{"formula": "CoB", "sg": "No. 62", "xc": "PBEsol+SOC", "electronic density of states near the Fermi level (within about 0.2 eV) [states/eV per atom]": 0.194}
{"formula": "wurtzite-derived Zn3MoN4", "case": "S-on-N substitution (site 2 of 3), substituted fraction x = 1/16", "xc": "BLYP", "theoretical largest energy gap near the Fermi level [eV]": 1.767, "theoretical occupied-unoccupied gap [eV]": 0.052}
{"formula": "L12 Pt3In", "sg": "Pm-3m", "case": "Rh substituting for In, 1 in 8", "xc": "rMS-RPBEl", "remark": "doubtful: it includes the strain energy of another functional's geometry", "energy of substitution [eV]": 2.09}
{"formula": "SiSe2", "sg": "No. 14", "case": "Ir-on-Si substitution (site 2 of 2), substituted fraction x = 1/8", "xc": "r2SCAN+D3(BJ)", "maximum spin magnetic moment on a single atom [Bohr magnetons]": 0.496}
{"formula": "RbScIn2Cl6", "sg": "No. 146", "case": "neutral In vacancy (site 2 of 2), calculated in a cell of 30 atoms", "xc": "HSE06", "theoretical largest energy gap near the Fermi level [eV]": 1.772, "theoretical occupied-unoccupied gap [eV]": 1.206, "M_tot per cell [Bohr magnetons]": 1, "maximum spin magnetic moment on a single atom [Bohr magnetons]": 0.385}
{"formula": "CaSnGeP2", "sg": "No. 160", "xc": "LDA", "remark": "doubtful: it includes the strain energy of another functional's geometry", "excess enthalpy over a mechanical mixture of R-3m CaGe2P2 and R-3m CaSn2P2 [meV atom⁻¹]": 4.209}
{"formula": "B2 RhAl", "sg": "No. 221", "case": "Li-on-Al substitution, substituted fraction x = 1/16", "xc": "HSE06", "electronic density of states near the Fermi level (within about 0.4 eV) [states/eV per atom]": 0.122}
{"formula": "(110)-oriented LiScIrSb surface", "sg": "No. 216", "case": "t_film = 6.8 Å", "xc": "vdW-DF-C09", "remark": "doubtful: it includes the strain energy of another functional's geometry", "E_surf [J/m^2]": 1.52}